## WTiZrSi2 in Cmmm, no. 65
HSE06 results
average DOS within approximately ±0.4 eV of the Fermi level: 0.291 states/eV per atom
highest Γ-point phonon frequency of the simulation cell: 515.9 cm⁻¹
E_mix (ref. Ti2WSi2 and Zr2WSi2, both P4/mbm): 27.54 meV atom⁻¹